Computed values

| Compound | Space group | System | Functional | Remark | Au 4f core-level binding energy shift relative to substitutional Au on the Si site in charge state -1 [eV] |
|---|---|---|---|---|---|
| diamond cubic Si | Fd-3m | Au on Si's site next to Sn on Si's site, charge -1, atom: Au with 3 Si at 2.36 Å and 1 Sn at 2.64 Å, part of the defect | HSE06 ΔSCF on r²SCAN geometries | such values missed their lab check, which had only other elements; the reference defect: the ground state's spin is unsure; one k-point can split like atoms by about 0.3 eV; the frozen core may make Au's shifts too large | -0.20 |